First-principles data

La2Y2PtCu3 (space group Pmm2) was studied in PBEsol, where its mean atomic volume equals 22.6 Å^3/atom. GaAl4P2As3 (space group Cm) was studied in PET-OMAD-S+D3(BJ) (machine-learned potential), where its mean atomic volume equals 21.2 Å^3/atom. In4PdY5 (space group P4/mmm) was studied in PBEsol, where its mean atomic volume equals 24.6 Å^3/atom. Sn2TaZrSe8 (space group P2/m) was studied in r²SCAN+D3(BJ), where its mean atomic volume equals 25.7 Å^3/atom.